Simulation summary

r2SCAN meta-GGA gives Fe2Zr2Si2C (C2/m) a G of 101 GPa, a tensile modulus of 252 GPa, a Poisson's ratio (μ) of 0.25, a crystal density of 6.14 g/cm3, an inverse volume compressibility of 167 GPa and an A^U of 0.60.
r2SCAN meta-GGA gives Zr6MnIr5 (Cmmm) a density of states at the Fermi energy of 0.74 per eV per atom.
r2SCAN meta-GGA predicts that Sc8RuAg2 (C2/m) has an elastic constant C46 of 2.9 GPa.
r2SCAN+rVV10 predicts that TcCs3N3 (C2/m) has an E_form of -0.41 eV per atom.